Simulation summary

rev-vdW-DF2 run on elementary step SiH2SiH2* → 2SiH2* on Ti5Si3(0001) (Si/Ti-terminated) (remark: the program warned about an electronic state) finished: Si–Si distance at the transition state (breaking bond) = 3.23 angstrom, absolute value of the transition-state imaginary frequency, frozen slab = 85 cm⁻¹, Q_ads^TS (Bader, net) = -1.02 e, zero-point energy contribution to the forward activation barrier = -0.07 eV